Q: What does r2SCAN + SOC give for orthorhombic ZnP (space group Pbca, orthorhombic) (remark: The undoped crystal's own electrons and holes change the coefficient by 10 μV/K or more up to 10¹⁸ per cm³ at 900 K, and the second set's often at heavier doping and lower temperature too. Those values hang on the gap, and on giving electrons and holes the same relaxation time. r2SCAN usually makes a gap too narrow. HSE06 gives these bands a gap of 1.41 eV)?
A: The intrinsic a-axis thermopower at 600 K is -68 μV/K, the intrinsic a-axis thermopower at 900 K is -44 μV/K, the intrinsic b-axis thermopower at 600 K is -533 μV/K, the intrinsic b-axis thermopower at 900 K is -372 μV/K, the undoped thermopower at 600 K with ∇T along c is 97 μV/K and the undoped thermopower at 900 K with ∇T along c is 83 μV/K.

Q: What does PBEsol + SOC give for cubic TiW3 (space group Fm-3m, cubic)?
A: The phonon energy at 50% accumulation of the 77 K electrical resistivity is 18 meV.

Q: What does DFT-r2SCAN give for orthorhombic FeAs2 (iron diarsenide) (space group Pnnm, orthorhombic)?
A: The mean linear CTE at room temperature is 7.8 ppm/°C, the mean coefficient of linear thermal expansion from 300 to 1000 K is 8.4 ppm/°C, the full-QHA average linear expansion coefficient α at room temperature is 8.1 ppm/°C, the average Gruneisen parameter at room temperature is 1.38, the thermal pressure coefficient γV at room temperature is 3.4 MPa/K and the volumetric expansion from zero-point vibrations relative to the static lattice is 0.45 % of volume.

Q: What does r2SCAN+rVV10 and r2SCAN give for InP (indium phosphide) (remark: signs depend on the cell's orientation)?
A: The piezoelectric strain coefficient d14 is 0.8 pC/N.
When InP (zincblende, F-43m) is measured, the piezoelectric coefficient d14 is -1.8 pC/N (300 K, converted from measured e14 using c44; Fe-doped).

Task: estimate the r2SCAN + SOC result for electron carriers in trigonal Ca10(PO4)6Se (space group P-3, trigonal).
Answer: maximum power factor divided by relaxation time at room temperature 4.3 ×10¹⁰ W/(m K² s), maximum power factor divided by relaxation time at 600 K 11 ×10¹⁰ W/(m K² s) and maximum power factor divided by relaxation time at 900 K 16 ×10¹⁰ W/(m K² s)

Task: estimate the r2SCAN+U result for NiWO4 (space group C2/m) (at 300 K).
Answer: cubic force at classical thermal amplitudes (% of harmonic) 14, percent 4-phonon contribution to τ⁻¹ of heat-carrying phonons 5 and percentage contribution of tunneling to thermal conductivity 6

Q: What does DFT-r2SCAN give for tetragonal NbP2S8 (space group P-4n2, tetragonal) (at 600 kelvin)?
A: The median mean free path (MFP) of heat-conducting phonons is 20 nm, the median group velocity of heat-carrying phonons is 1.5 km s⁻¹ and the median τ of heat-carrying phonons is 8.8 ps.

Q: What does r2SCAN + SOC give for electron carriers in orthorhombic LuAlO3 (LuAP) (space group Pnma, orthorhombic)?
A: The thermoelectric power at room temperature and a carrier density of 1e+18 cm⁻³ is -510 μV/K, the thermoelectric power at room temperature and a carrier density of 1e+19 cm⁻³ is -322 μV/K, the thermoelectric power at room temperature and a carrier density of 1e+20 cm⁻³ is -177 μV/K and the thermoelectric power at room temperature and a carrier density of 1e+21 cm⁻³ is -67 μV/K.

Task: estimate the r2SCAN + SOC result for electron carriers in tetragonal Ba3Tb2O5Cl2 (space group I4/mmm, tetragonal).
Answer: thermoelectric power at 900 K and a carrier density of 1e+18 cm⁻³ -591 μV/K, thermoelectric power at 900 K and a carrier density of 1e+19 cm⁻³ -394 μV/K, thermoelectric power at 900 K and a carrier density of 1e+20 cm⁻³ -203 μV/K and thermoelectric power at 900 K and a carrier density of 1e+21 cm⁻³ -68 μV/K

Task: estimate the DFT-r2SCAN result for high-temperature barium metasilicate.
Answer: temperature derivative of the conduction band minimum energy at room temperature without thermal expansion -0.57 meV/K, zero-point renormalization of the conduction band minimum at fixed lattice parameters -207 meV and CB edge energy shift ΔEc at room temperature excluding lattice expansion -319 meV

Q: What does HSE06 + SOC give for monoclinic Ba2SnTe2S2 (space group P2_1/m, monoclinic)?
A: The thermoelectric power of the undoped crystal at 600 K with density-of-states scattering is -395 μV/K and the thermoelectric power of the undoped crystal at 900 K with density-of-states scattering is -341 μV/K.

Q: What does DFT-r2SCAN give for BaSr2CuF8 (space group P-1)?
A: The computed smallest direct gap is 2.42 eV.

Task: estimate the DFT-r2SCAN result for KHoBeF6 (space group P21/m).
Answer: cv at 298 K 0.554 J/(g K)

Q: What does DFT-r2SCAN give for the Ni 2p core level of L12 Ni3Ge (reference: NiAl, in space group 221)?
A: The electron binding energy with the Fermi level taken as zero is 852.28 eV, the core-electron binding energy shift (ΔCEBE) is -0.52 eV, the initial-state core-level shift is -0.25 eV and the core-hole screening contribution to the binding energy shift is -0.27 eV.

Q: What does DFT-r2SCAN give for X1 phase yttrium orthosilicate?
A: The temperature derivative of the conduction band minimum energy at room temperature without thermal expansion is -0.38 meV/K, the zero-point renormalization of the conduction band minimum at fixed lattice parameters is -273 meV and the CB edge energy shift ΔEc at room temperature excluding lattice expansion is -328 meV.

Task: estimate the DFT-r2SCAN result for Y2Ga3Si (space group Pmm2).
Answer: resistivity ρa at room temperature 54 μΩ cm, ρb(300 K) 27 μΩ cm and electrical resistivity along the c axis at room temperature 32 μΩ cm

Q: What does HSE06 + SOC give for MgHg2Se3 (space group Imm2)?
A: The ratio of a-axis electrical conductivity to relaxation time at 600 K without doping is 0.00077 ×10¹⁸ per Ω m s, the ratio of a-axis electrical conductivity to relaxation time at 900 K without doping is 0.026 ×10¹⁸ per Ω m s, the undoped conductivity σ along lattice vector b divided by scattering time τ at 600 K is 0.00060 ×10¹⁸ per Ω m s, the undoped conductivity σ along lattice vector b divided by scattering time τ at 900 K is 0.020 ×10¹⁸ per Ω m s, the undoped electrical conductivity over relaxation time along the c axis at 600 K is 0.00060 ×10¹⁸ per Ω m s and the undoped electrical conductivity over relaxation time along the c axis at 900 K is 0.021 ×10¹⁸ per Ω m s.

Q: What does DFT-r2SCAN give for monoclinic NaNbS6 (space group Cc, monoclinic)?
A: The electronic contribution to the dielectric constant is 5.87, the ionic dielectric constant is 2.88, the refractive index is 2.42, the birefringence δ is 0.498, the R (below Eg) is 0.173 and the αel is 25.6 Å³ per formula unit.

Q: What does DFT-r2SCAN give for monoclinic Rb6Si2O7 (space group P2_1/c, monoclinic)?
A: The frequency of the strongest IR mode is 901 cm⁻¹, the intensity of the strongest infrared line is 1293 km/mol, the total integrated IR intensity is 6631 km/mol and the ωLO,max is 969 cm⁻¹.

Q: What does r2SCAN + SOC give for electron carriers in triclinic ZnTaO3 (space group P-1, triclinic)?
A: The maximum power factor divided by relaxation time at room temperature is 11 ×10¹⁰ W/(m K² s), the maximum power factor divided by relaxation time at 600 K is 29 ×10¹⁰ W/(m K² s) and the maximum power factor divided by relaxation time at 900 K is 50 ×10¹⁰ W/(m K² s).

Q: What does DFT-HSE06 give for orthorhombic Ca2Cu3O5 (space group Cmmm, orthorhombic)?
A: The electronic contribution to the dielectric constant is 4.81, the refractive index is 2.19, the birefringence δ is 0.519, the R (below Eg) is 0.140 and the αel is 15.7 Å³ per formula unit.

Task: estimate the HSE06 + SOC result for holes in monoclinic CaInNbO5 (space group C2/c, monoclinic).
Answer: thermoelectric power at room temperature and a carrier density of 1e+18 cm⁻³ 734 μV/K, thermoelectric power at room temperature and a carrier density of 1e+19 cm⁻³ 535 μV/K, thermoelectric power at room temperature and a carrier density of 1e+20 cm⁻³ 337 μV/K and thermoelectric power at room temperature and a carrier density of 1e+21 cm⁻³ 140 μV/K

Task: estimate the DFT-r2SCAN result for orthorhombic Mg3V2O8 (magnesium orthovanadate) (space group Cmce, orthorhombic) (at 600 kelvin).
Answer: median mean free path (MFP) of heat-conducting phonons 18 nm, median group velocity of heat-carrying phonons 4.2 km s⁻¹ and median τ of heat-carrying phonons 4.2 ps

Q: What does DFT-r2SCAN give for tetragonal Sr5Co2N4 (space group P4/ncc, tetragonal)?
A: The minimum cobalt–nitrogen bond distance d_min is 1.79 Å and the minimum strontium–nitrogen bond distance d_min is 2.56 Å.